melt-quenched amorphous InGaZnO4 (quench rate 270 K/ps), In atom (bonded to 5 O at 2.05 to 2.39 Å), defect-free, melt-quenched sample 2 | r2SCAN meta-GGA (remark: such values missed their lab check, which had only other elements; a learned potential made the glass) | ¹¹⁵In nuclear quadrupole coupling constant (C_Q) -252 MHz | η (EFG) 0.36
amorphous In-Ga oxide (In:Ga = 3:1), In atom (bonded to 5 O; 3.46 Å from the defect) at interstitial H (charge +1; as a hydroxyl; nearest metals Ga at 2.5 Å, In at 2.7 Å, Ga at 2.9 Å, Ga at 3.2 Å and In at 3.2 Å) | HSE06 on r2SCAN geometries (remark: such values missed their lab check, which had only other elements; a learned potential made the glass) | ¹¹⁵In nuclear quadrupole coupling constant (C_Q) 318 MHz
non-crystalline In–Ga–Zn oxide with [In]:[Ga]:[Zn] = 2:2:1, In atom (bonded to 6 O; 2.67 Å from the defect) at interstitial H (charge +1; as a hydroxyl; nearest metals Ga at 2.3 Å, Ga at 2.5 Å, Ga at 2.6 Å, In at 2.7 Å and In at 3.5 Å) | LAK on r2SCAN geometries (remark: such values missed their lab check, which had only other elements; a learned potential made the glass; includes a lasting rearrangement of the glass) | ¹¹⁵In nuclear quadrupole coupling constant (C_Q) -180 MHz
amorphous ternary oxide containing indium and gallium in a mole ratio of 2 to 1, In atom (bonded to 6 O; 2.48 Å from the defect) at interstitial H (charge -1; as H on metal; nearest metals In at 1.8 Å, In at 2.2 Å, In at 2.5 Å, In at 3.0 Å and In at 3.2 Å) | LAK on r2SCAN geometries (remark: such values missed their lab check, which had only other elements; a learned potential made the glass; usually not the lowest form at this charge; includes a lasting rearrangement of the glass; the sign means little, as η is near 1) | ¹¹⁵In nuclear quadrupole coupling constant (C_Q) -302 MHz
amorphous In-Zn oxide (In:Zn = 1:3), In atom (bonded to 5 O; 3.58 Å from the defect) at an O vacancy holding one H (charge -1; as H on metal; the missing O was bonded to 1 In and 3 Zn; nearest metals Zn at 1.5 Å, Zn at 1.7 Å, Zn at 1.8 Å, Zn at 2.6 Å and Zn at 2.9 Å) | r2SCAN meta-GGA (remark: such values missed their lab check, which had only other elements; a learned potential made the glass; metals trap two of the electrons, and in HSE06 such forms are almost never as stable as charge +1) | ¹¹⁵In nuclear quadrupole coupling constant (C_Q) -116 MHz | η (EFG) 0.48
non-crystalline In–Ga–Zn oxide with [In]:[Ga]:[Zn] = 1:3:2, In atom (bonded to 5 O; 3.42 Å from the defect) at an O vacancy (charge 0; the missing O was bonded to 1 In, 1 Ga and 1 Zn; nearest metals Ga at 1.4 Å, Zn at 1.6 Å, In at 2.4 Å, Ga at 3.1 Å and In at 3.4 Å) | LAK on r2SCAN geometries (remark: such values missed their lab check, which had only other elements; a learned potential made the glass) | ¹¹⁵In nuclear quadrupole coupling constant (C_Q) -264 MHz
non-crystalline In–Ga–Zn oxide with [In]:[Ga]:[Zn] = 3:1:1, In atom (bonded to 6 O; 3.23 Å from the defect) at interstitial H (charge -1; as H on metal; nearest metals In at 1.9 Å, In at 2.0 Å, In at 2.7 Å, Zn at 2.9 Å and In at 3.2 Å) | r2SCAN meta-GGA (remark: such values missed their lab check, which had only other elements; a learned potential made the glass; usually not the lowest form at this charge; includes a lasting rearrangement of the glass) | ¹¹⁵In nuclear quadrupole coupling constant (C_Q) 327 MHz | η (EFG) 0.45
non-crystalline In–Ga–Zn oxide with [In]:[Ga]:[Zn] = 1:2:1, In atom (with a share of the trapped electrons; neighbours O at 2.12, 2.17, 2.26 and 2.28 Å; nearest metal Ga at 2.64 Å; 1.74 Å from the defect) at an O vacancy (charge 0; the missing O was bonded to 1 In and 2 Ga; nearest metals Ga at 1.4 Å, In at 1.7 Å, Ga at 2.9 Å, Zn at 3.3 Å and Ga at 3.4 Å) | LAK on r2SCAN geometries (remark: such values missed their lab check, which had only other elements; a learned potential made the glass) | ¹¹⁵In nuclear quadrupole coupling constant (C_Q) -350 MHz | η (EFG) 0.33
non-crystalline In–Ga–Zn oxide with [In]:[Ga]:[Zn] = 4:2:3, In atom (bonded to 6 O; 3.92 Å from the defect) at an O vacancy holding one H (charge +1; as H on metal; the missing O was bonded to 1 In, 1 Ga and 1 Zn; nearest metals Ga at 1.8 Å, In at 2.1 Å, Zn at 2.4 Å, In at 3.2 Å and Zn at 3.3 Å) | LAK on r2SCAN geometries (remark: such values missed their lab check, which had only other elements; a learned potential made the glass) | ¹¹⁵In nuclear quadrupole coupling constant (C_Q) 186 MHz
non-crystalline In–Ga–Zn oxide with [In]:[Ga]:[Zn] = 1:3:6, In atom (bonded to 5 O; 3.06 Å from the defect) at interstitial H (charge -1; as H on metal; nearest metals Zn at 1.6 Å, Zn at 1.7 Å, Ga at 2.3 Å, Zn at 2.8 Å and In at 3.1 Å) | HSE06 on r2SCAN geometries (remark: such values missed their lab check, which had only other elements; a learned potential made the glass; usually not the lowest form at this charge) | ¹¹⁵In nuclear quadrupole coupling constant (C_Q) -152 MHz
non-crystalline In–Ga–Zn oxide with [In]:[Ga]:[Zn] = 10:1:1, In atom (bonded to 6 O at 2.06 to 2.43 Å), defect-free, melt-quenched sample 1 | r2SCAN with semicore states (remark: such values missed their lab check, which had only other elements; a learned potential made the glass) | ¹¹⁵In nuclear quadrupole coupling constant (C_Q) -197 MHz
non-crystalline In–Ga–Zn oxide with [In]:[Ga]:[Zn] = 2:1:1, In atom (with a share of the trapped electrons; neighbours O at 2.17, 2.21, 2.25 and 2.26 Å; nearest metal Ga at 2.75 Å; 1.69 Å from the defect) at an O vacancy (charge 0; the missing O was bonded to 1 In, 1 Ga and 1 Zn; nearest metals Ga at 1.5 Å, In at 1.7 Å, Zn at 2.0 Å, Ga at 3.1 Å and Zn at 3.5 Å) | HSE06 on r2SCAN geometries (remark: such values missed their lab check, which had only other elements; a learned potential made the glass) | ¹¹⁵In nuclear quadrupole coupling constant (C_Q) 254 MHz | η (EFG) 0.63
amorphous ternary oxide containing indium and zinc in a mole ratio of 2 to 1, In atom (bonded to 5 O at 2.10 to 2.23 Å), defect-free, melt-quenched sample 2 | LAK on r2SCAN geometries (remark: such values missed their lab check, which had only other elements; a learned potential made the glass) | ¹¹⁵In nuclear quadrupole coupling constant (C_Q) 216 MHz
non-crystalline In–Ga–Zn oxide with [In]:[Ga]:[Zn] = 5:1:6, In atom (bonded to 6 O; 3.84 Å from the defect) at an O vacancy (charge 0; the missing O was bonded to 1 In, 1 Ga and 1 Zn; nearest metals Zn at 1.5 Å, Ga at 1.7 Å, In at 2.7 Å, Zn at 3.2 Å and Zn at 3.4 Å) | LAK on r2SCAN geometries (remark: such values missed their lab check, which had only other elements; a learned potential made the glass; it may ionize in a larger cell) | ¹¹⁵In nuclear quadrupole coupling constant (C_Q) 107 MHz
amorphous ternary oxide containing indium and zinc in a mole ratio of 5 to 1, In atom (bonded to 6 O; 2.54 Å from the defect) (the lower in coupling of 2 such) at interstitial H (charge +1; as a hydroxyl; nearest metals Zn at 2.2 Å, In at 2.5 Å, In at 2.5 Å, Zn at 2.7 Å and In at 2.8 Å) | LAK on r2SCAN geometries (remark: such values missed their lab check, which had only other elements; a learned potential made the glass; the sign means little, as η is near 1) | ¹¹⁵In nuclear quadrupole coupling constant (C_Q) 117 MHz
amorphous In-Ga-Zn oxide (In:Ga:Zn = 4:1:1), In atom (bonded to 5 O; 3.54 Å from the defect) at interstitial H (charge -1; as a hydroxyl; nearest metals Ga at 2.5 Å, Zn at 2.7 Å, In at 2.7 Å, Zn at 3.1 Å and In at 3.2 Å) | LAK on r2SCAN geometries (remark: such values missed their lab check, which had only other elements; a learned potential made the glass; it may ionize in a larger cell; metals trap two of the electrons, and in HSE06 such forms are almost never as stable as charge +1) | ¹¹⁵In nuclear quadrupole coupling constant (C_Q) -236 MHz